Simulation summary

* Sr2Y3N4 (R-3m): GGA-PBEsol density 5.06 g/cm³, energy above competing phases 46 meV/atom, states at Fermi level 0.15 per eV per atom
* NaLiMgAlBTe5 (C2221): B3LYP volume 30.6 Å³/atom
* Pd$_3$B$_2$ (R-3c), spin-orbit: if heavy: r²SCAN logarithmic mean energy of the phonons that couple in r2SCAN, with any correction for spin-orbit coupling 16.6 meV, product of λ and the phonons' mean square energy in r2SCAN, with any correction for spin-orbit coupling 260 meV²
* ZrNb$_2$Be$_2$Ge$_2$ (Immm): GGA-PBEsol formation energy -0.57 eV/atom
* Rb$_4$NaLu$_3$Ta$_2$O$_{12}$ (P2$_1$2$_1$2), gap: HSE06, wavelength: 589, thickness: 500: an independent-particle absorption spectrum (r²SCAN, shifted to HSE06's gap) theoretical height of the onset of absorption above the band gap 0.23 eV, refractive index at 589 nm 1.84, birefringence at 589 nm 0.073
* CuAgAsP$_3$ (P2$_1$/c): HSE06 theoretical least direct gap 0.98 eV
* K12WO6 (Im-3m): r²SCAN density 1.49 g/cm³, energy above competing phases 64 meV/atom, cohesive energy 3.09 eV/atom, states at Fermi level 0.20 per eV per atom
* NiPS3 (C2/m), temperature: 300: r²SCAN+rVV10 (remark: without scattering by spins) lattice thermal conductivity in its best direction at 300 K by the Boltzmann equation in r2SCAN 13.59 W/(m K), mean lattice thermal conductivity with one isotope of each element at 300 K by the Boltzmann equation in r2SCAN 9.44 W/(m K), lattice thermal conductivity along a at 300 K by the Boltzmann equation in r2SCAN 13.58 W/(m K), lattice thermal conductivity along b at 300 K by the Boltzmann equation in r2SCAN 12.15 W/(m K), lattice thermal conductivity along c at 300 K by the Boltzmann equation in r2SCAN 3.19 W/(m K)
* Sc$_4$C$_3$ (I-43d): r²SCAN density 3.84 g/cm³, energy above competing phases -47 meV/atom, cohesive energy 6.20 eV/atom
* Hg$_3$S$_2$O$_7$ (C2): r²SCAN+D4 density 5.97 g/cm³, energy above competing phases 57 meV/atom
* LiCuAl$_4$ (P4/mmm): r²SCAN density 3.23 g/cm³, energy above competing phases 18 meV/atom, cohesive energy 3.47 eV/atom, states at Fermi level 0.25 per eV per atom
* YCu$_3$Sc$_2$S$_6$ (R3): r²SCAN formation energy -1.52 eV/atom
* MoSi$_{12}$As$_6$ (R-3), (0001) slab: r²SCAN surface energy 0.31 J/m2
* FePtAl2 (P4/mmm), no spin: r²SCAN formation energy -0.64 eV/atom
* NiS (Fm-3m): r²SCAN shear modulus 13 GPa, Young's modulus 34 GPa
* RbLiMg$_5$Zn$_2$Te$_8$ (C2): r²SCAN volume 38.8 Å³/atom